Computed values

formula & space group & case & theory & result \\
\hline
RuNi$_5$Al$_6$ & Cmmm, No. 65 & - & GGA-PBEsol & mean density of states in a window of roughly ±0.4 eV centred on E$_F$ 0.466 states/eV per atom \\
La$_2$ScTe$_2$S$_2$(100) surface & I4/mmm, No. 139 & 11.9 Å slab & DFT-LDA & work function 3.5 eV \\